Simulation summary

Formula; Space group; System; Theory; Calculated band gap [eV]
C10H18Br2N4S2Sn; P-1; at 6 GPa; SCAN0; 5.32
Cu2ZnCdGa2S6; P1; -; GW (G₀W₀@PBE); 1.03
B2 MgY; Pm-3m; -; GW (G₀W₀@PBE); 0.00
Sn2ZrSSe5; P3m1; -; hybrid DFT (HSE06); 1.25
In2S2Te; Immm; -; WC; 0.00
CuMoFe2Pt4; P4/mmm; +0.75% (001) biaxial strain; hybrid DFT (HSE06); 0.00
CsLiTeBr4Cl2; C2; -; hybrid DFT (HSE06); 3.42
Ta2Ru; C2/m; ε_[100] = +2.4%, uniaxial; optB88-vdW; 0.00